Computed values

[LAK on r2SCAN geometries] amorphous InZnO_x (In/Zn = 1/3), Zn atom (bonded to 4 O; 2.94 Å from the defect) at interstitial H (charge -1; as a hydroxyl; nearest metals In at 2.6 Å, Zn at 2.7 Å, In at 2.7 Å, Zn at 2.9 Å and Zn at 2.9 Å) (remark: such values missed their lab check; a learned potential made the glass; it may ionize in a larger cell; metals trap two of the electrons, and in HSE06 such forms are almost never as stable as charge +1; includes a lasting rearrangement of the glass): ⁶⁷Zn quadrupole coupling constant (C_Q) = -20.4 MHz
[r2SCAN meta-GGA] In-Ga-Zn oxide (amorphous, 1:1:2 metal atomic ratio), Zn atom (bonded to 5 O; 3.30 Å from the defect) at an O vacancy (charge 0; the missing O was bonded to 2 Ga and 1 Zn; nearest metals Zn at 1.5 Å, Ga at 1.8 Å, Ga at 2.1 Å, Zn at 3.1 Å and Zn at 3.3 Å) (remark: such values missed their lab check; a learned potential made the glass; includes a lasting rearrangement of the glass): ⁶⁷Zn quadrupole coupling constant (C_Q) = 27.2 MHz, quadrupolar asymmetry = 0.57
[LAK on r2SCAN geometries] amorphous GaZnO_x (Ga/Zn = 1/2), Zn atom (bonded to 5 O at 1.97 to 2.34 Å), defect-free, quenched sample 4 (remark: such values missed their lab check; a learned potential made the glass): ⁶⁷Zn quadrupole coupling constant (C_Q) = 11.8 MHz
[r2SCAN with semicore states] amorphous In-Ga-Zn oxide (In:Ga:Zn = 5:1:6), Zn atom (bonded to 4 O at 1.93 to 2.02 Å), defect-free, quenched sample 6 (remark: such values missed their lab check; a learned potential made the glass): ⁶⁷Zn quadrupole coupling constant (C_Q) = 19.3 MHz
[r2SCAN meta-GGA] In-Ga-Zn oxide (amorphous, 2:1:3 metal atomic ratio), Zn atom (bonded to 4 O; 2.83 Å from the defect) at an O vacancy (charge +2; the missing O was bonded to 2 Ga and 1 Zn; nearest metals Ga at 1.4 Å, Zn at 2.2 Å, Ga at 2.5 Å, Zn at 2.7 Å and Zn at 2.8 Å) (remark: such values missed their lab check; a learned potential made the glass; includes a lasting rearrangement of the glass): ⁶⁷Zn quadrupole coupling constant (C_Q) = -19.8 MHz, quadrupolar asymmetry = 0.82
[HSE06 on r2SCAN geometries] amorphous GaZnO_x (Ga/Zn = 2/1), Zn atom (bonded to 4 O; 3.87 Å from the defect) at interstitial H (charge -1; as a hydroxyl; nearest metals Ga at 2.4 Å, Zn at 2.7 Å, Ga at 2.8 Å, Ga at 3.0 Å and Ga at 3.0 Å) (remark: such values missed their lab check; a learned potential made the glass; metals trap two of the electrons): ⁶⁷Zn quadrupole coupling constant (C_Q) = 21.9 MHz
[r2SCAN meta-GGA] amorphous InZnO_x (In/Zn = 1/5), Zn atom (bonded to 4 O; 2.27 Å from the defect) at interstitial H (charge +1; as a hydroxyl; nearest metals Zn at 2.3 Å, Zn at 2.4 Å, Zn at 2.5 Å, Zn at 2.5 Å and Zn at 2.8 Å) (remark: such values missed their lab check; a learned potential made the glass; the sign means little, as η is near 1): ⁶⁷Zn quadrupole coupling constant (C_Q) = 16.1 MHz, quadrupolar asymmetry = 0.96
[HSE06 on r2SCAN geometries] amorphous InZnO_x (In/Zn = 1/2), Zn atom (bonded to 5 O; 3.71 Å from the defect) at interstitial H (charge +1; as a hydroxyl; nearest metals Zn at 2.3 Å, Zn at 2.5 Å, In at 2.7 Å, In at 2.7 Å and In at 2.7 Å) (remark: such values missed their lab check; a learned potential made the glass): ⁶⁷Zn quadrupole coupling constant (C_Q) = -16.2 MHz
[HSE06 on r2SCAN geometries] In-Ga-Zn oxide (amorphous, 2:1:1 metal atomic ratio), Zn atom (bonded to 4 O; 3.31 Å from the defect) at an O vacancy (charge +2; the missing O was bonded to 1 In, 2 Ga and 1 Zn; nearest metals Ga at 2.1 Å, Ga at 2.3 Å, In at 2.7 Å, Ga at 3.0 Å and Zn at 3.0 Å) (remark: such values missed their lab check; a learned potential made the glass; includes a lasting rearrangement of the glass; the sign means little, as η is near 1): ⁶⁷Zn quadrupole coupling constant (C_Q) = -16.5 MHz
[r2SCAN meta-GGA] amorphous GaZnO_x (Ga/Zn = 1/5), Zn atom (bonded to 4 O; 3.38 Å from the defect) at an O vacancy holding one H (charge +1; as H on metal; the missing O was bonded to 1 Ga and 3 Zn; nearest metals Ga at 1.7 Å, Zn at 2.0 Å, Zn at 2.3 Å, Zn at 2.4 Å and Zn at 3.4 Å) (remark: such values missed their lab check; a learned potential made the glass): ⁶⁷Zn quadrupole coupling constant (C_Q) = -13.6 MHz, quadrupolar asymmetry = 0.44
[HSE06 on r2SCAN geometries] In-Ga-Zn oxide (amorphous, 1:3:6 metal atomic ratio), Zn atom (bonded to 4 O; 3.68 Å from the defect) at an O vacancy (charge 0; the missing O was bonded to 2 Ga and 1 Zn; nearest metals Ga at 1.0 Å, Ga at 2.0 Å, Zn at 2.4 Å, Zn at 3.1 Å and Zn at 3.6 Å) (remark: such values missed their lab check; a learned potential made the glass): ⁶⁷Zn quadrupole coupling constant (C_Q) = -36.6 MHz
[r2SCAN meta-GGA] amorphous In-Zn oxide (In:Zn = 1:1), Zn atom (bonded to 4 O; 3.22 Å from the defect) at interstitial H (charge -1; as a hydroxyl; nearest metals Zn at 2.3 Å, In at 2.5 Å, Zn at 2.5 Å, Zn at 2.7 Å and In at 3.0 Å) (remark: such values missed their lab check; a learned potential made the glass; it may ionize in a larger cell; metals trap two of the electrons, and in HSE06 such forms are almost never as stable as charge +1; includes a lasting rearrangement of the glass): ⁶⁷Zn quadrupole coupling constant (C_Q) = 14.0 MHz, quadrupolar asymmetry = 0.42